DFT results

According to r2SCAN+rVV10 with HSE06 band edges, a film of Co(0001) on Li₂O(110) has a Schottky barrier height for electrons of 3.39 eV.
According to r2SCAN+rVV10, a Cu₃Al(001)/Cu(111) junction, lattice match 2 has a work per unit area to separate the interface into two free surfaces of 3.34 J/m², a minimum distance across the interface d_min of 2.43 angstrom and an interfacial contact potential of -0.138 eV.
At the r2SCAN+rVV10 with HSE06 band edges level, As(0001)/Cu₂HgSiS₄(010) (remark: this method failed a lab check: a barrier's change between two metals on one substrate) shows a Schottky barrier height for electrons of 0.416 eV and a Schottky barrier height for holes of 1.22 eV.
According to r2SCAN+rVV10 with HSE06 band edges, Au(110)/LaSb₅O₁₂(101̄4) (remark: this method failed a lab check: a barrier's change between two metals on one substrate) has a Schottky barrier height for electrons of 1.99 eV and a Schottky barrier height for holes of 2.72 eV.
At the r2SCAN+rVV10 level, a film of Os(0001) on ZrO2-terminated BaZrO₃(001) shows an interfacial distance of 2.24 angstrom.
At the r2SCAN+rVV10 level, a V₃Si(110)/SrTiO₃(110) junction (remark: this method failed a lab check: work of separation) shows a work per unit area to separate the interface into two free surfaces of 2.55 J/m².
According to DFT (r2SCAN), Zn₃TeSe₂ (Cc, monoclinic) has a compression modulus of 59 GPa.
At the r2SCAN+rVV10 level, an Ag(111)/polar orthorhombic ZrO₂(210) junction shows a minimum distance across the interface d_min of 2.38 angstrom and a dipole potential step across the interface of 0.468 eV.